## isolated neutral Tc–Cd diatomic system, ΔE = E_pair − ΣE_atom, lowest electronic state identified
scalar-relativistic r2SCAN results
remark: not checked against measurements; r2SCAN's free Tc atom has a configuration that isn't the lowest in CCSD(T)
pair interaction energy at an interatomic distance of 1.8 Å: 8.265 eV
pair interaction energy at an interatomic distance of 2 Å: 3.274 eV
pair interaction energy at an interatomic distance of 2.2 Å: 0.974 eV
pair interaction energy at an interatomic distance of 2.4 Å: -0.087 eV
pair interaction energy at an interatomic distance of 2.6 Å: -0.466 eV

## amorphous SiO2 with 4.1 OH/nm², HfI4 adsorbed, A = 1.45 nm² per cell
ωB97M-V//r2SCAN+rVV10 results
remark: not checked against measurements; one patch of a glass that a learned potential made; the reference surface relaxed to a lower form; the slab has a lower form
E_ads of the molecule (negative = bound): -1.52 eV